Simulation summary

Mn4 P2 Se1 (R3m) / r²SCAN+rVV10 / total magnetic moment per atom 0.00 μB per atom
Mg2H3(BH4) (C2) / HSE06 / total magnetic moment per atom 0.00 μB per atom
B2 Be1 O4 (Iba2) / r²SCAN+rVV10 / total magnetic moment per atom 0.00 μB per atom
Ag2 O7 V2 (C2/m) / r²SCAN / total magnetic moment per atom 0.00 μB per atom
Ca1 Cl2 O8 (I-4m2) / r²SCAN / total magnetic moment per atom 0.00 μB per atom
Ir2 La3 Li3 O12 (P1) / r²SCAN / total magnetic moment per atom 0.00 μB per atom
B2 F7 K1 (P-42_1m) / GGA-PBE / total magnetic moment per atom 0.00 μB per atom
Ba1 N3 U1 (Pm-3m) / GGA-PBE / total magnetic moment per atom 0.00 μB per atom
Au4 Ca1 La2 Sn3 (P3m1) / r²SCAN / total magnetic moment per atom 0.00 μB per atom
Cu1 F1 Sr1 Te1 (P4/nmm) / r²SCAN+rVV10 / total magnetic moment per atom 0.00 μB per atom
Ca1 H3 Li1 (R-3c) / r²SCAN / total magnetic moment per atom 0.00 μB per atom
Ir1 O4 Pt1 (Cmmm) / r²SCAN (remark: the magnetic order is undecided) / total magnetic moment per atom 0.00 μB per atom
Lu2SbS3Br3 (P21/m) / r²SCAN+D4 / total magnetic moment per atom 0.00 μB per atom
Ba1 Ce2 O6 Sr1 (Pmn2_1) / r²SCAN / total magnetic moment per atom 0.00 μB per atom
Co4 Cs3 O12 (P-6m2) / r²SCAN / total magnetic moment per atom 0.47 μB per atom
Al5 Mo1 Re4 (P4/n) / GGA-PBE / total magnetic moment per atom 0.00 μB per atom
KAu3Sn3 (Pmmn) / GGA-PBE / total magnetic moment per atom 0.00 μB per atom
Fe3 Ga1 (Pm-3n) / GGA-PBE / total magnetic moment per atom 1.67 μB per atom
B6 U1 Zr2 (P6/mmm) / GGA-PBE / total magnetic moment per atom 0.00 μB per atom
Cl2 Cu5 Fe3 O6 (I-43m) / r²SCAN / total magnetic moment per atom 0.00 μB per atom
Cs5 N3 Se2 (I4/mcm) / r²SCAN / total magnetic moment per atom 0.00 μB per atom
Gd1 Mo1 O4 (P2/c) / GGA-PBE / total magnetic moment per atom 1.00 μB per atom
monoclinic MoO2 (P21/c) / GGA-PBEsol / total magnetic moment per atom 0.00 μB per atom
Bi1 Cs1 Sr1 (P4/nmm) / r²SCAN+rVV10 / total magnetic moment per atom 0.00 μB per atom
LiAl(CN2)2 (Pnnm) / GGA-PBEsol / total magnetic moment per atom 0.00 μB per atom
Co2 Ga1 Mo1 (Fm-3m) / r²SCAN / total magnetic moment per atom 0.75 μB per atom
BaMgO2 (P3121) / HSE06 / total magnetic moment per atom 0.00 μB per atom
Sc(CN2)Br (Pmma) / r²SCAN / total magnetic moment per atom 0.00 μB per atom
Cs1 I1 O6 Sn1 (P312) / r²SCAN / total magnetic moment per atom 0.00 μB per atom
Sc2CrIr5B2 (P4/mbm) / GGA-PBE / total magnetic moment per atom 0.00 μB per atom
LiInS2 (Cm) / r²SCANh / total magnetic moment per atom 0.00 μB per atom
Fe7 Ir1 (Im-3m) / r²SCAN / total magnetic moment per atom 2.50 μB per atom